DFT results

Calculations on CsPN2 (Fd-3m) with HSE06 yield a V/N of 13.7 Å^3/atom.
Calculations on CuAuRb2Se2 (C2/m) (+2% uniaxial strain along [100]) with PBEsol (remark: without LO-TO splitting) yield a top zone-centre optical mode of 313 cm⁻¹.
With PBEsol+DMFT, we obtain for FeIr3 (P63/mmc) (remark: not the ground state) a maximum long-time d-shell magnetic moment in the paramagnetic phase of 1.317 μ_B, a maximum instantaneous local moment of a d shell of 2.222 μ_B and a quasiparticle mass enhancement factor m*/mb of 1.711.
With HSE06, we obtain for Rh7Ta (Fm-3m) a wavenumber of the lowest-lying optical phonon at the Brillouin zone centre (negative if imaginary) of 95.33 cm⁻¹.
With HSE06, we obtain for Sr3CoO6 (C2/m) (on the lattice of Ba3CoO6) a magnetic moment of 0.30 μB/atom.
With MACE-MPA-0 (machine-learned potential), we obtain for GaTa2C MAX phase (P63/mmc) (+2.4% uniaxial strain along [1-100]) an E(ε) − E(0) of 6.731 meV/atom and an applied uniaxial stress (σ > 0 for tension) of 6.242 GPa.
With TPSS, we obtain for Pb4CdSTe4 (R-3m) (at 8 GPa) a calculated Eg of 0.27 eV.
Calculations on ScPtRhIn (F-43m) with HSE06 yield a formation enthalpy of -1.06 eV per atom.
Calculations on Pd3Sc2Mg (P4/mmm) (+1.2% uniaxial strain along [110]) with HSE06 (remark: without LO-TO splitting) yield a top zone-centre optical mode of 278 cm⁻¹.
With BEEF-vdW, we obtain for Rb3AsSe4 (I-43m) a wavenumber of the lowest-lying optical phonon at the Brillouin zone centre (negative if imaginary) of 38.71 cm⁻¹.
Calculations on LiCa4Ga3N6 (Im-3m) with SevenNet-0 (machine-learned potential) yield a V/N of 16.2 Å^3/atom.
Calculations on Cs4KCuO2S (P4/mmm) with r2SCAN yield a conduction-band effective mass of 0.58 m_0.